[r2SCAN+rVV10 + harmonic transition-state theory on rescaled rev-vdW-DF2 geometries and vibrations] N penetration into Mo(100), θ_N = 10.1 nm⁻² (8 atoms/cell), least-bound atom, IS: lowest subsurface minimum at depth ≤ 2.15 Å, FS: lowest minimum at depth 2.15–4.3 Å, rest of the adlayer still adsorbed (remark: not checked against measurements): decadic logarithm of the 200 °C rate coefficient in s⁻¹ = -8.9, decadic logarithm of the 300 °C rate coefficient in s⁻¹ = -5.1, decadic logarithm of the 400 °C rate coefficient in s⁻¹ = -2.5
[rev-vdW-DF2 + harmonic transition-state theory] out-diffusion of Cl at the γ-TiAl(110) surface terminated by Al, indices of the four-atom cell, 1.5 Cl atoms/nm², from its most stable site up to 2.15 Å deep to that on the surface (remark: not checked against measurements; metastable, as a structure with a displaced host atom lies lower; the saddle leads to a state with a displaced host atom): decadic logarithm of the 200 °C rate coefficient in s⁻¹ = 11.3, decadic logarithm of the 300 °C rate coefficient in s⁻¹ = 11.6, decadic logarithm of the 400 °C rate coefficient in s⁻¹ = 11.8
[rev-vdW-DF2 + harmonic transition-state theory] F out-diffusion at the Si-terminated tetragonal WSi2(112) surface, 4.8 at./nm² of adsorbed F (4 per simulation cell), weakest-bound atom migrating from the deeper (2.15–4.3 Å) to the shallower (≤ 2.15 Å) subsurface region, most stable site in each, others as surface spectators (remark: not checked against measurements; metastable, as a structure with a displaced host atom lies lower): decadic logarithm of the 200 °C rate coefficient in s⁻¹ = 2.4, decadic logarithm of the 300 °C rate coefficient in s⁻¹ = 4.3, decadic logarithm of the 400 °C rate coefficient in s⁻¹ = 5.6
[transition-state theory on r2SCAN-D4//PBE0-D3(BJ) with Lindemann falloff] gas-phase reaction CH2CCHCHCHCCH → CHCCHCCHCCH + H2 (remark: the same calculation in ωB97M-V missed its lab check on main-group rates): log₁₀ of the unimolecular rate constant k_uni (s⁻¹) at 300 °C in 100 Pa of N2 = -18.1